Simulation summary

Ba₃FeRuO₈ (space group R3m)
functional: r2SCAN meta-GGA
remark: doubtful: the cell and its end members may not have kept one structure
formation energy referenced to the R3̄m phases of Ba₃Fe₂O₈ and Ba₃Ru₂O₈: -28.74 meV atom⁻¹